Formula, Symmetry, System, Method, Remark, Result
4H-SiC, -, "Cu substituting for Si, 4H polytype, charge 0, spin 3/2, on the hexagonal site of Si, about C3v symmetry, nucleus: C with 3 Si at 1.86 to 1.87 Å and 1 Cu at 2.01 Å, 2.01 Å from the atom with the most spin, mean of 3 alike", DD-PBE0 on HSE06 geometries, -, isotropic HFCC for ¹³C 17.1 MHz; axial component b of the carbon-13 hyperfine tensor (A∥ = a + 2b) 11.2 MHz; ∫(ρ↑ − ρ↓) dV over the atom's Voronoi cell 0.393 electrons
cubic C, Fd3̄m, "substitutional Cu dopant, charge +1, spin 1, about C3v symmetry, nucleus: C with 4 C at 1.54 to 1.56 Å, 2.95 Å from the atom with the most spin, mean of 3 alike", r2SCAN on HSE06 geometries, in a test radical the isotropic part was over 25% off the all-electron value, isotropic HFCC for ¹³C 4.25 MHz; axial component b of the carbon-13 hyperfine tensor (A∥ = a + 2b) -0.49 MHz